Computed values

a shorted capacitor of polar (Pca21) ZrO2 (001) between Ti-ended TiN(111) electrodes, 4 cation planes thick, rock-salt TiN strained to fit the film, abrupt single-domain model, polarization counted from cubic fluorite, polarity named as it started, at the interface that the polarization points toward by r2SCAN+rVV10 (remark: not checked against measurements; the film distorted out of its phase; the film reconstructed here) → distance from the film's outermost cations to the electrode's first plane 2.63 Å, buckling of the electrode's first plane 0.25 Å, Bader charge of the nearer half of the electrode 5.64 e/nm², mean Bader charge of the film's outermost O -1.42 e, greatest height of the film's O beyond its outermost cations 1.49 Å
orthorhombic (Pca2_1) Hf₀.₅Zr₀.₅O₂(001) ferroelectric capacitor with W(110) electrodes at zero bias, 8 cation planes thick, ordered alloy, bcc W strained to fit the film, abrupt single-domain model, polarization counted from cubic fluorite, with 1/2 O removed for each outermost cation at its top interface, polarized toward the top interface, at the interface that the polarization points away from by r2SCAN+rVV10 (remark: not checked against measurements) → distance from the film's outermost cations to the electrode's first plane 2.78 Å, buckling of the electrode's first plane 0.23 Å, Bader charge of the nearer half of the electrode 3.09 e/nm², mean Bader charge of the film's outermost O -1.26 e, greatest height of the film's O beyond its outermost cations 1.47 Å
shorted BaTiO₃ FeCAP (P4mm phase, (001) orientation) with SrO-terminated SrRuO₃(001) on both sides, 17 cation planes thick, ending in TiO2, at -2.2% biaxial strain, cubic perovskite SrRuO3 strained to fit the film, abrupt single-domain model, at the interface that the polarization points toward by r2SCAN+rVV10 (remark: not checked against measurements) → distance from the film's outermost cations to the electrode's first plane 1.89 Å, buckling of the electrode's first plane 0.13 Å, Bader charge of the nearer half of the electrode 0.61 e/nm², mean Bader charge of the film's outermost O -1.30 e, greatest height of the film's O beyond its outermost cations -0.12 Å
short-circuited Pt(001)/PbTiO₃(001)/Pt(001) capacitor with a tetragonal P4mm film, 17 cation planes thick, ending in TiO2, fcc Pt strained to fit the film, abrupt single-domain model, with Sn in place of all the outermost cations at its top interface, polarized away from the top interface, at the interface that the polarization points away from by r2SCAN+rVV10 (remark: not checked against measurements) → distance from the film's outermost cations to the electrode's first plane 2.66 Å, buckling of the electrode's first plane 0.00 Å, Bader charge of the nearer half of the electrode 1.98 e/nm², mean Bader charge of the film's outermost O -1.17 e, greatest height of the film's O beyond its outermost cations 0.53 Å
(0001)-oriented wurtzite Zn₀.₆₇Mg₀.₃₃O between short-circuited nitrogen-terminated TaN(111) electrodes, 8 cation layers thick, ordered alloy with zigzag minority-cation chains, rock-salt TaN strained to match the film, abrupt single-domain model, interface with the polarization pointing toward it by r2SCAN+rVV10 (remark: not checked against measurements; an electrode reconstructed) → distance from the film's outermost cations to the electrode's first plane 2.03 Å, buckling of the electrode's first plane 0.05 Å, Bader charge of the nearer half of the electrode -2.68 e/nm², mean Bader charge of the film's outermost O -1.41 e, greatest height of the film's O beyond its outermost cations -0.63 Å
wurtzite Al₀.₆₇Sc₀.₃₃N(0001) capacitor with short-circuited Pt(111) electrodes, 8 cation planes thick, ordered alloy with zigzag chains of the rarer cation, fcc Pt strained to fit the film, abrupt single-domain model, with 2/3 N added for each outermost cation at its top interface, polarized away from the top interface, at the interface that the polarization points away from by r2SCAN+rVV10 (remark: not checked against measurements; an electrode reconstructed) → distance from the film's outermost cations to the electrode's first plane 3.21 Å, buckling of the electrode's first plane 0.91 Å, Bader charge of the nearer half of the electrode 3.84 e/nm², mean Bader charge of the film's outermost N -1.28 e, greatest height of the film's N beyond its outermost cations 2.34 Å
(0001)-oriented wurtzite Al₀.₆₇Sc₀.₃₃N between short-circuited silicon-terminated CoSi₂(111) electrodes, 8 cation planes thick, ordered alloy with zigzag chains of the rarer cation, fluorite-type CoSi2 strained to fit the film, abrupt single-domain model, at the interface that the polarization points away from by r2SCAN+rVV10 (remark: not checked against measurements; an electrode reconstructed) → distance from the film's outermost cations to the electrode's first plane 2.30 Å, buckling of the electrode's first plane 0.25 Å, Bader charge of the nearer half of the electrode 5.02 e/nm², mean Bader charge of the film's outermost N -2.18 e, greatest height of the film's N beyond its outermost cations 0.76 Å
a shorted capacitor of polar (Pca21) HfO2 (001) between B-ended TiB2(0001) electrodes, 8 cation planes thick, AlB2-type TiB2 strained to fit the film, abrupt single-domain model, polarization counted from cubic fluorite, at the interface that the polarization points away from by r2SCAN+rVV10 (remark: not checked against measurements) → distance from the film's outermost cations to the electrode's first plane 2.62 Å, buckling of the electrode's first plane 0.41 Å, Bader charge of the nearer half of the electrode 4.19 e/nm², mean Bader charge of the film's outermost O -1.47 e, greatest height of the film's O beyond its outermost cations 1.39 Å
a shorted capacitor of wurtzite AlN (0001) between Au(111) electrodes, 8 cation planes thick, fcc Au strained to fit the film, abrupt single-domain model, at the interface that the polarization points toward by r2SCAN+rVV10 (remark: not checked against measurements; the electrode is strained by up to 6.6%) → distance from the film's outermost cations to the electrode's first plane 2.23 Å, buckling of the electrode's first plane 0.00 Å, Bader charge of the nearer half of the electrode -6.05 e/nm², mean Bader charge of the film's outermost N -2.38 e, greatest height of the film's N beyond its outermost cations -0.62 Å
MFM capacitor at 0 V (ferroelectric: Pca21 Hf₀.₅Zr₀.₅O₂ (001), both electrodes: Si-terminated CoSi₂ (001)), 16 cation planes thick, ordered alloy, fluorite-type CoSi2 strained to fit the film, abrupt single-domain model, polarization counted from cubic fluorite, at the interface that the polarization points away from by r2SCAN+rVV10 (remark: not checked against measurements; the electrode is strained by up to 5.1%) → distance from the film's outermost cations to the electrode's first plane 2.85 Å, buckling of the electrode's first plane 0.10 Å, Bader charge of the nearer half of the electrode 4.17 e/nm², mean Bader charge of the film's outermost O -1.50 e, greatest height of the film's O beyond its outermost cations 1.22 Å
(0001)-oriented wurtzite Al₀.₆₇Sc₀.₃₃N between short-circuited titanium-terminated TiN(111) electrodes, thickness: 6 cation planes, alloy ordering: zigzag chains of the minority cation, electrodes: B1 TiN strained to the film, model: abrupt, single-domain, interface: the one P points away from by r2SCAN+rVV10 (remark: not checked against measurements; the electrode is strained by up to 5.6%) → distance from the film's outermost cations to the electrode's first plane 2.47 Å, buckling of the electrode's first plane 0.09 Å, Bader charge of the nearer half of the electrode 6.02 e/nm², mean Bader charge of the film's outermost N -2.18 e, greatest height of the film's N beyond its outermost cations 0.86 Å
wurtzite Al₀.₆₇Sc₀.₃₃N(0001) capacitor with short-circuited Al(001) electrodes, 8 cation planes thick, ordered alloy with zigzag chains of the rarer cation, fcc Al strained to fit the film, abrupt single-domain model, at the interface that the polarization points away from by r2SCAN+rVV10 (remark: not checked against measurements; an electrode reconstructed) → distance from the film's outermost cations to the electrode's first plane 2.49 Å, buckling of the electrode's first plane 0.96 Å, Bader charge of the nearer half of the electrode 5.73 e/nm², mean Bader charge of the film's outermost N -2.29 e, greatest height of the film's N beyond its outermost cations 0.61 Å
short-circuited WN(0001)/Al₀.₆₇Sc₀.₃₃N(0001)/WN(0001) capacitor with a wurtzite film and W-terminated electrodes, 8 cation planes thick, ordered alloy with zigzag chains of the rarer cation, NiAs-type WN strained to fit the film, abrupt single-domain model, at the interface that the polarization points toward by r2SCAN+rVV10 (remark: not checked against measurements) → distance from the film's outermost cations to the electrode's first plane 2.57 Å, buckling of the electrode's first plane 0.23 Å, Bader charge of the nearer half of the electrode -3.92 e/nm², mean Bader charge of the film's outermost N -2.21 e, greatest height of the film's N beyond its outermost cations -0.43 Å
a shorted capacitor of polar (Pca21) Hf0.5Zr0.5O2 (001) between Rh(111) electrodes, 8 cation planes thick, ordered alloy, fcc Rh strained to fit the film, abrupt single-domain model, polarization counted from cubic fluorite, at the interface that the polarization points away from by r2SCAN+rVV10 (remark: not checked against measurements; the electrode is strained by up to 5.4%) → distance from the film's outermost cations to the electrode's first plane 3.00 Å, buckling of the electrode's first plane 0.21 Å, Bader charge of the nearer half of the electrode 1.60 e/nm², mean Bader charge of the film's outermost O -1.16 e, greatest height of the film's O beyond its outermost cations 1.34 Å
wurtzite ZnO(0001) capacitor with short-circuited Au(111) electrodes, 8 cation planes thick, fcc Au strained to fit the film, abrupt single-domain model, at the interface that the polarization points toward by r2SCAN+rVV10 (remark: not checked against measurements; an electrode reconstructed) → distance from the film's outermost cations to the electrode's first plane 2.38 Å, buckling of the electrode's first plane 0.13 Å, Bader charge of the nearer half of the electrode -2.36 e/nm², mean Bader charge of the film's outermost O -1.25 e, greatest height of the film's O beyond its outermost cations -0.66 Å
orthorhombic (Pca2_1) Hf₀.₅Zr₀.₅O₂(001) ferroelectric capacitor with Mo(110) electrodes at zero bias, 8 cation planes thick, ordered alloy, bcc Mo strained to fit the film, abrupt single-domain model, polarization counted from cubic fluorite, with 1/2 O added for each outermost cation at its top interface, polarized toward the top interface, at the interface that the polarization points toward by r2SCAN+rVV10 (remark: not checked against measurements) → distance from the film's outermost cations to the electrode's first plane 2.70 Å, buckling of the electrode's first plane 0.32 Å, Bader charge of the nearer half of the electrode 3.63 e/nm², mean Bader charge of the film's outermost O -1.25 e, greatest height of the film's O beyond its outermost cations 1.33 Å